Calculations on Ti2Ir4Ni2B (I4/mmm) with MACE-MPA-0 (machine-learned potential) yield an energy of formation of -0.63 eV per atom. With HSE06, we obtain for Y2Au2ZnHg2 (P-1) (P-1-ordered, unlike-pair fraction 75%) (remark: doubtful: it includes the strain energy of another functional's geometry) an energy of formation of -0.60 eV per atom. With LDA, we obtain for Hg3Sn3S2Te4 (P4mm) (remark: doubtful: it includes the strain energy of another functional's geometry) an energy of formation of -0.21 eV per atom. With LAK, we obtain for CoGaAl (P42/mmc) (remark: doubtful: it includes the strain energy of another functional's geometry) an energy of formation of -0.17 eV per atom. With PBEsol, we obtain for K3VTe4 (I-43m) an energy of formation of -0.66 eV per atom. With PET-OMat-S (machine-learned potential), we obtain for MnCo5Tl6 (Cmmm) an energy of formation of 0.59 eV per atom. Calculations on Mg3Y2LuN3O3 (C2/m) with r2SCAN yield an energy of formation of -2.33 eV per atom. With PET-OMat-S (machine-learned potential), we obtain for Hf8Pd4As3P (Cm) an energy of formation of -0.80 eV per atom. Calculations on Hg3MgS4 (Amm2) with PBEsol yield an energy of formation of -0.48 eV per atom. With MACE-MPA-0+D3(BJ) (machine-learned potential), we obtain for CdMnS2 (Cm) an energy of formation of -0.67 eV per atom. With PBEsol, we obtain for SrCd2P2 (P-3m1) an energy of formation of -0.61 eV per atom. Calculations on AuBiS (P1) with r2SCAN (remark: doubtful: the cell's symmetry or starting geometry may have kept it from a lower structure) yield an energy of formation of -0.01 eV per atom. With r2SCAN-L, we obtain for TaMoRuCo5 (Pmm2) (remark: doubtful: it includes the strain energy of another functional's geometry) an energy of formation of -0.06 eV per atom. Calculations on Mg4Au3Sn (R-3m) with SevenNet-l3i5 (machine-learned potential) yield an energy of formation of -0.47 eV per atom. Calculations on ScCu4Cd (F-43m) with MACE-MPA-0 (machine-learned potential) yield an energy of formation of -0.22 eV per atom. With r2SCAN, we obtain for Ta10Si6C (P-31m) an energy of formation of -0.66 eV per atom. With LDA, we obtain for SnPt2S2Se4 (P-3m1) (remark: doubtful: it includes the strain energy of another functional's geometry) an energy of formation of -0.43 eV per atom. Calculations on In4B3P6Sb (R3m) with PET-OMat-S (machine-learned potential) yield an energy of formation of 0.15 eV per atom. With BLYP, we obtain for HfIr5Al4 (P4/mmm) (remark: doubtful: it includes the strain energy of another functional's geometry) an energy of formation of -0.96 eV per atom. Calculations on InGa4Sb5 (Cm) with MACE-MPA-0 (machine-learned potential) yield an energy of formation of -0.15 eV per atom. Calculations on Pd5CuSn4 (P4/mmm) with PBEsol yield an energy of formation of -0.37 eV per atom. With rev-vdW-DF2, we obtain for GaB2N2P (Fmm2) an energy of formation of -0.46 eV per atom. With mBEEF, we obtain for Ga3Al5Sb7As (R3m) (remark: doubtful: it includes the strain energy of another functional's geometry) an energy of formation of -0.28 eV per atom. Calculations on SrCa3Ni4 (P3m1) with PBEsol yield an energy of formation of -0.11 eV per atom. Calculations on YCuNiGe2 (I-4m2) with r2SCAN yield an energy of formation of -0.65 eV per atom. Calculations on Ta2HfVC3 (Cm) with LDA (remark: doubtful: it includes the strain energy of another functional's geometry) yield an energy of formation of -0.70 eV per atom. Calculations on CsAlTe2 (C2/c) with AM05 yield an energy of formation of -0.80 eV per atom. Calculations on YNi2O6 (P-31m) with TPSS (remark: doubtful: it includes the strain energy of another functional's geometry) yield an energy of formation of -1.39 eV per atom. With r2SCAN, we obtain for V5MoSi2 (P-4m2) (remark: doubtful: it includes the strain energy of another functional's geometry) an energy of formation of -0.51 eV per atom. Calculations on Ni4HfSi3 (Cmm2) with PBEsol yield an energy of formation of -0.46 eV per atom. Calculations on AlBi2Se4 (R-3m) with HSE06 (remark: doubtful: it includes the strain energy of another functional's geometry) yield an energy of formation of -0.39 eV per atom. With mBEEF, we obtain for W2Ni (I4/mcm) (remark: doubtful: it includes the strain energy of another functional's geometry) an energy of formation of 0.12 eV per atom.